| Crystal | Symmetry | Case | Method | Remark | Total net spin on hafnium atoms [electrons] | Total net spin on oxygen atoms [electrons] | Total net spin on titanium atoms [electrons] |
|---|---|---|---|---|---|---|---|
| orthorhombic HfO2 | Pca21 | Ti-on-Hf substitution, -1 charge state, S = 1/2, symmetry close to C1 | r2SCAN on HSE06 geometries | the electron may be partly the host's own | 0.03 | 0.07 | 0.89 |